Calculations on the reaction Hf-O + HBr → Hf-Br + H-O of one molecule with one Hf-O bond in non-crystalline HfSiO₄ (representative Hf–O bond of 2.11 Å, attacked Hf 6-coordinated by O, leaving O bonded to 1 Si and 2 Hf at 92° and 135° to the bond, reactant complex with the molecule alongside) with r2SCAN+rVV10 (remark: a learned potential made the glass) yield an interatomic distance from the attacked Hf center to the leaving-group O of 2.11 Å, an internuclear distance r between the attacked hafnium and the bromine of the attacking molecule of 3.15 Å, an internuclear distance r from the transferred H to the Br of the attacking molecule of 1.42 Å and an O···H distance (leaving atom to transferred atom) of 2.52 Å.